DFT results

| Crystal | System | Method | Remark | Result |
|---|---|---|---|---|
| a-In–Ga–Zn–O with cation ratio In:Ga:Zn = 2:1:3 | O atom (bonded to 1 In, 1 Ga and 2 Zn; 3.90 Å from the defect) at interstitial H (charge +1; as a hydroxyl; nearest metals Zn at 2.6 Å, Ga at 2.8 Å, In at 2.8 Å, In at 2.8 Å and Ga at 2.9 Å) | DFT-r2SCAN | not checked against measurements; a learned potential made the glass; includes a lasting rearrangement of the glass; without the cell's charged background, about 0.2 eV higher per unit of positive charge; with the core hole its sign may differ | initial-state O 1s core-level binding energy shift relative to the O average in the defect-free film 0.10 eV; O 1s binding energy shift in the initial-state approximation, relative to the same atom without the defect -0.08 eV |
| amorphous ternary oxide containing indium and gallium in a mole ratio of 1 to 2 | O atom (bonded to 3 Ga; 3.91 Å from the defect) at an O vacancy with one H 2.3 Å away (charge -1; as H on metal; the missing O was bonded to 1 In and 3 Ga; the metals nearest to the vacant site are Ga at 1.6 Å, Ga at 1.7 Å, Ga at 2.3 Å, In at 2.7 Å and Ga at 3.3 Å) | DFT-r2SCAN | not checked against measurements; a learned potential made the glass; metals trap two of the electrons, and in HSE06 such forms are almost never as stable as charge +1; without the cell's charged background, about 0.2 eV higher per unit of positive charge; with the core hole its sign may differ | initial-state O 1s core-level binding energy shift relative to the O average in the defect-free film -0.11 eV; O 1s binding energy shift in the initial-state approximation, relative to the same atom without the defect -0.03 eV |
| a-In–Ga–Zn–O with cation ratio In:Ga:Zn = 1:2:1 | O atom (bonded to 1 In and 2 Ga; 3.56 Å from the defect) (the higher in shift of 2 such) at an O vacancy holding two H (charge +2; as one H on metal and a hydroxyl; the missing O was bonded to 1 In, 1 Ga and 1 Zn; nearest metals Zn at 1.9 Å, Ga at 2.1 Å, In at 2.9 Å, Ga at 3.3 Å and Ga at 3.3 Å) | DFT-r2SCAN | not checked against measurements; a learned potential made the glass; without the cell's charged background, about 0.2 eV higher per unit of positive charge; with the core hole its sign may differ | initial-state O 1s core-level binding energy shift relative to the O average in the defect-free film -0.03 eV; O 1s binding energy shift in the initial-state approximation, relative to the same atom without the defect 0.23 eV |
| amorphous ternary oxide containing indium and zinc in a mole ratio of 1 to 5 | O atom (bonded to 1 In and 3 Zn; 3.04 Å from the defect) at an O vacancy with one H 2.7 Å away (charge -1; as H on metal; the missing O was bonded to 4 Zn; the metals nearest to the vacant site are Zn at 1.6 Å, Zn at 1.7 Å, Zn at 1.7 Å, Zn at 2.8 Å and Zn at 3.1 Å) | DFT-r2SCAN | not checked against measurements; a learned potential made the glass; metals trap two of the electrons, and in HSE06 such forms are almost never as stable as charge +1; without the cell's charged background, about 0.2 eV higher per unit of positive charge; with the core hole its sign may differ | initial-state O 1s core-level binding energy shift relative to the O average in the defect-free film -0.05 eV; O 1s binding energy shift in the initial-state approximation, relative to the same atom without the defect -0.21 eV |
| amorphous In-Zn oxide (In:Zn = 2:1) | O atom (bonded to 3 In; 2.75 Å from the defect) at interstitial H (charge -1; as H on metal; nearest metals Zn at 1.7 Å, In at 2.1 Å, In at 3.0 Å, Zn at 3.3 Å and In at 3.9 Å) | DFT-r2SCAN | not checked against measurements; a learned potential made the glass; usually not the lowest form at this charge; without the cell's charged background, about 0.2 eV higher per unit of positive charge; with the core hole its sign may differ | initial-state O 1s core-level binding energy shift relative to the O average in the defect-free film -0.64 eV; O 1s binding energy shift in the initial-state approximation, relative to the same atom without the defect -0.15 eV |
| amorphous ternary oxide containing indium and gallium in a mole ratio of 1 to 5 | O atom (bonded to 4 Ga; to 3 Ga without the defect; 3.81 Å from the defect) at an O vacancy holding two H (charge 0; as two H on metals; the missing O was bonded to 3 Ga; nearest metals Ga at 2.0 Å, Ga at 2.1 Å, Ga at 2.5 Å, Ga at 3.4 Å and In at 3.5 Å) | DFT-r2SCAN | not checked against measurements; a learned potential made the glass; with the core hole its sign may differ | initial-state O 1s core-level binding energy shift relative to the O average in the defect-free film -0.23 eV; O 1s binding energy shift in the initial-state approximation, relative to the same atom without the defect 0.51 eV |
| amorphous ternary oxide containing gallium and zinc in a mole ratio of 1 to 2 | O atom (bonded to 1 Ga and 3 Zn; 2.65 Å from the defect) at an O vacancy holding one H (charge -1; as H on metal; the missing O was bonded to 1 Ga and 2 Zn; nearest metals Zn at 1.3 Å, Zn at 2.0 Å, Ga at 2.7 Å, Ga at 3.2 Å and Ga at 3.4 Å) | DFT-r2SCAN | not checked against measurements; a learned potential made the glass; metals trap two of the electrons, and in HSE06 such forms are almost never as stable as charge +1; without the cell's charged background, about 0.2 eV higher per unit of positive charge; with the core hole its sign may differ | initial-state O 1s core-level binding energy shift relative to the O average in the defect-free film -0.63 eV; O 1s binding energy shift in the initial-state approximation, relative to the same atom without the defect -0.31 eV |
| amorphous In-Ga oxide (In:Ga = 1:1) | O atom (bonded to 1 In and 2 Ga; to 3 Ga without the defect; 1.51 Å from the defect) at an O vacancy (charge +2; the missing O was bonded to 1 In and 2 Ga; nearest metals Ga at 1.8 Å, In at 1.9 Å, Ga at 2.9 Å, Ga at 3.2 Å and In at 3.7 Å) | DFT-r2SCAN | not checked against measurements; a learned potential made the glass; without the cell's charged background, about 0.2 eV higher per unit of positive charge; with the core hole its sign may differ | initial-state O 1s core-level binding energy shift relative to the O average in the defect-free film -0.17 eV; O 1s binding energy shift in the initial-state approximation, relative to the same atom without the defect -0.13 eV |
| a-In–Ga–Zn–O with cation ratio In:Ga:Zn = 2:1:1 | O atom (bonded to 3 In and 1 Ga; 2.96 Å from the defect) at an O vacancy (charge 0; the missing O was bonded to 1 In, 2 Ga and 1 Zn; nearest metals Ga at 1.6 Å, Ga at 1.6 Å, In at 2.2 Å, Zn at 2.4 Å and In at 3.7 Å) | DFT-r2SCAN | not checked against measurements; a learned potential made the glass; with the core hole its sign may differ | initial-state O 1s core-level binding energy shift relative to the O average in the defect-free film 0.17 eV; O 1s binding energy shift in the initial-state approximation, relative to the same atom without the defect 0.04 eV |
| amorphous In-Zn oxide (In:Zn = 1:2) | O atom (bonded to 5 Zn; 3.06 Å from the defect) at interstitial H (charge -1; as H on metal; nearest metals Zn at 1.7 Å, Zn at 1.7 Å, Zn at 2.6 Å, Zn at 2.7 Å and Zn at 2.9 Å) | DFT-r2SCAN | not checked against measurements; a learned potential made the glass; usually not the lowest form at this charge; includes a lasting rearrangement of the glass; without the cell's charged background, about 0.2 eV higher per unit of positive charge; with the core hole its sign may differ | initial-state O 1s core-level binding energy shift relative to the O average in the defect-free film -0.26 eV; O 1s binding energy shift in the initial-state approximation, relative to the same atom without the defect -0.18 eV |
| a-In–Ga–Zn–O with cation ratio In:Ga:Zn = 3:2:1 | O atom (bonded to 3 In and 1 Ga; 2.31 Å from the defect) at interstitial H (charge +1; as a hydroxyl; nearest metals Ga at 2.4 Å, In at 2.5 Å, In at 2.8 Å, In at 2.9 Å and In at 3.0 Å) | DFT-r2SCAN | not checked against measurements; a learned potential made the glass; without the cell's charged background, about 0.2 eV higher per unit of positive charge; with the core hole its sign may differ | initial-state O 1s core-level binding energy shift relative to the O average in the defect-free film 0.50 eV; O 1s binding energy shift in the initial-state approximation, relative to the same atom without the defect 0.14 eV |
| a-In–Ga–Zn–O with cation ratio In:Ga:Zn = 10:1:1 | O atom (bonded to 4 In; 2.85 Å from the defect) at an O vacancy holding one H (charge +1; as H on metal; the missing O was bonded to 2 In and 1 Ga; nearest metals In at 1.8 Å, In at 2.2 Å, Ga at 2.8 Å, In at 3.2 Å and In at 3.6 Å) | DFT-r2SCAN | not checked against measurements; a learned potential made the glass; without the cell's charged background, about 0.2 eV higher per unit of positive charge; with the core hole its sign may differ | initial-state O 1s core-level binding energy shift relative to the O average in the defect-free film 0.44 eV; O 1s binding energy shift in the initial-state approximation, relative to the same atom without the defect 0.17 eV |
| amorphous In-Ga-Zn oxide (In:Ga:Zn = 2:3:1) | O atom (bonded to 1 Ga and 2 Zn; 3.83 Å from the defect) at an O vacancy (charge +2; the missing O was bonded to 1 In and 2 Ga; nearest metals In at 1.9 Å, Ga at 2.5 Å, Ga at 2.6 Å, Ga at 3.0 Å and Ga at 3.3 Å) | DFT-r2SCAN | not checked against measurements; a learned potential made the glass; without the cell's charged background, about 0.2 eV higher per unit of positive charge; with the core hole its sign may differ | initial-state O 1s core-level binding energy shift relative to the O average in the defect-free film -0.28 eV; O 1s binding energy shift in the initial-state approximation, relative to the same atom without the defect 0.17 eV |
| a-In–Ga–Zn–O with cation ratio In:Ga:Zn = 5:1:3 | O atom (neighbours Zn at 1.95 Å (which has 3 O), In at 2.10 Å (5 O), In at 2.28 Å (6 O), In at 2.32 Å (5 O); 2.02 Å from the defect) at an O vacancy holding one H (charge +1; as H on metal; the missing O was bonded to 2 In and 2 Zn; nearest metals Zn at 1.9 Å, Zn at 2.0 Å, In at 2.2 Å, In at 2.4 Å and Ga at 3.3 Å) | DFT-r2SCAN | not checked against measurements; a learned potential made the glass; without the cell's charged background, about 0.2 eV higher per unit of positive charge; with the core hole its sign may differ | initial-state O 1s core-level binding energy shift relative to the O average in the defect-free film 0.15 eV; O 1s binding energy shift in the initial-state approximation, relative to the same atom without the defect 0.62 eV |
| a-In–Ga–Zn–O with cation ratio In:Ga:Zn = 5:1:6 | O atom (bonded to 2 In and 2 Zn; 3.10 Å from the defect) at interstitial H (charge -1; as H on metal; nearest metals Zn at 1.7 Å, In at 1.9 Å, Zn at 2.2 Å, Zn at 3.3 Å and In at 3.5 Å) | DFT-r2SCAN | not checked against measurements; a learned potential made the glass; usually not the lowest form at this charge; without the cell's charged background, about 0.2 eV higher per unit of positive charge; with the core hole its sign may differ | initial-state O 1s core-level binding energy shift relative to the O average in the defect-free film 0.07 eV; O 1s binding energy shift in the initial-state approximation, relative to the same atom without the defect 0.14 eV |
| amorphous ternary oxide containing indium and gallium in a mole ratio of 2 to 1 | O atom (bonded to 3 In and 1 Ga; 3.59 Å from the defect) at an O vacancy with one H 4.4 Å away (charge +1; as H on metal; the missing O was bonded to 1 In and 2 Ga; the metals nearest to the vacant site are Ga at 2.1 Å, Ga at 2.5 Å, In at 2.7 Å, In at 3.1 Å and Ga at 3.2 Å) | DFT-r2SCAN | not checked against measurements; a learned potential made the glass; without the cell's charged background, about 0.2 eV higher per unit of positive charge; with the core hole its sign may differ | initial-state O 1s core-level binding energy shift relative to the O average in the defect-free film 0.51 eV; O 1s binding energy shift in the initial-state approximation, relative to the same atom without the defect 0.25 eV |
| a-In–Ga–Zn–O with cation ratio In:Ga:Zn = 3:1:1 | O atom (bonded to 2 In, 1 Ga and 1 Zn; 3.19 Å from the defect) at an O vacancy holding one H (charge +1; as H on metal; the missing O was bonded to 1 In and 2 Ga; nearest metals Ga at 1.9 Å, Ga at 2.2 Å, In at 2.8 Å, In at 3.4 Å and In at 3.5 Å) | DFT-r2SCAN | not checked against measurements; a learned potential made the glass; without the cell's charged background, about 0.2 eV higher per unit of positive charge; with the core hole its sign may differ | initial-state O 1s core-level binding energy shift relative to the O average in the defect-free film -0.32 eV; O 1s binding energy shift in the initial-state approximation, relative to the same atom without the defect 0.00 eV |
| amorphous Ga-Zn oxide (Ga:Zn = 1:5) | O atom (bonded to 1 Ga and 3 Zn; 3.46 Å from the defect) at an O vacancy with one H 2.3 Å away (charge -1; as H on metal; the missing O was bonded to 2 Ga and 1 Zn; the metals nearest to the vacant site are Ga at 1.6 Å, Ga at 1.8 Å, Zn at 2.5 Å, Zn at 2.9 Å and Zn at 3.3 Å) | DFT-r2SCAN | not checked against measurements; a learned potential made the glass; metals trap two of the electrons, and in HSE06 such forms are almost never as stable as charge +1; without the cell's charged background, about 0.2 eV higher per unit of positive charge; with the core hole its sign may differ | initial-state O 1s core-level binding energy shift relative to the O average in the defect-free film 0.07 eV; O 1s binding energy shift in the initial-state approximation, relative to the same atom without the defect -0.17 eV |
| a-In2O3 | O atom (bonded to 3 In; 3.35 Å from the defect) at interstitial H (charge +1; as a hydroxyl; nearest metals In at 2.5 Å, In at 2.6 Å, In at 2.6 Å, In at 3.0 Å and In at 3.4 Å) | DFT-r2SCAN | not checked against measurements; a learned potential made the glass; without the cell's charged background, about 0.2 eV higher per unit of positive charge; with the core hole its sign may differ | initial-state O 1s core-level binding energy shift relative to the O average in the defect-free film -0.67 eV; O 1s binding energy shift in the initial-state approximation, relative to the same atom without the defect 0.11 eV |
| a-In–Ga–Zn–O with cation ratio In:Ga:Zn = 4:1:1 | O atom (bonded to 2 In and 1 Ga; 3.49 Å from the defect) at an O vacancy (charge 0; the missing O was bonded to 3 In; nearest metals In at 1.5 Å, In at 2.3 Å, In at 2.8 Å, In at 3.8 Å and In at 3.9 Å) | DFT-r2SCAN | not checked against measurements; a learned potential made the glass; includes a lasting rearrangement of the glass; with the core hole its sign may differ | initial-state O 1s core-level binding energy shift relative to the O average in the defect-free film -0.20 eV; O 1s binding energy shift in the initial-state approximation, relative to the same atom without the defect -0.36 eV |
| amorphous ternary oxide containing gallium and zinc in a mole ratio of 1 to 1 | O atom (bonded to 1 Ga and 3 Zn; 3.58 Å from the defect) at an O vacancy holding one H (charge +1; as H on metal; the missing O was bonded to 2 Ga and 1 Zn; nearest metals Ga at 1.8 Å, Zn at 2.0 Å, Ga at 2.8 Å, Ga at 3.5 Å and Ga at 3.6 Å) | DFT-r2SCAN | not checked against measurements; a learned potential made the glass; without the cell's charged background, about 0.2 eV higher per unit of positive charge; with the core hole its sign may differ | initial-state O 1s core-level binding energy shift relative to the O average in the defect-free film 0.78 eV; O 1s binding energy shift in the initial-state approximation, relative to the same atom without the defect 0.18 eV |
| amorphous InGaZn4O7 with an amorphous HfO2 overlayer | model's only O atom bonded to two Hf and one Ga in the amorphous HfO2 in a stack | PBEsol on HSE06 geometries | atoms' shifts narrowly missed their lab check; one small model of the interface | initial-state ΔE_B(O 1s) relative to the mean E_B inside amorphous HfO2 0.24 eV |
| amorphous Ga-Zn oxide (Ga:Zn = 5:1) | O atom (bonded to 3 Ga; 3.75 Å from the defect) at an O vacancy with one H 2.2 Å away (charge -1; as H on metal; the missing O was bonded to 2 Ga and 1 Zn; the metals nearest to the vacant site are Ga at 1.6 Å, Ga at 1.7 Å, Zn at 2.4 Å, Ga at 3.0 Å and Ga at 3.1 Å) | DFT-r2SCAN | not checked against measurements; a learned potential made the glass; metals trap two of the electrons; without the cell's charged background, about 0.2 eV higher per unit of positive charge; with the core hole its sign may differ | initial-state O 1s core-level binding energy shift relative to the O average in the defect-free film 0.45 eV; O 1s binding energy shift in the initial-state approximation, relative to the same atom without the defect -0.14 eV |
| amorphous In-Ga-Zn oxide (In:Ga:Zn = 1:4:1) | O atom (bonded to 1 In, 2 Ga and 1 Zn; 2.58 Å from the defect) at an O vacancy holding one H (charge +1; as H on metal; the missing O was bonded to 1 In, 2 Ga and 1 Zn; nearest metals Ga at 1.8 Å, Zn at 2.1 Å, Ga at 2.3 Å, In at 2.4 Å and Ga at 3.5 Å) | DFT-r2SCAN | not checked against measurements; a learned potential made the glass; without the cell's charged background, about 0.2 eV higher per unit of positive charge; with the core hole its sign may differ | initial-state O 1s core-level binding energy shift relative to the O average in the defect-free film 0.42 eV; O 1s binding energy shift in the initial-state approximation, relative to the same atom without the defect 0.35 eV |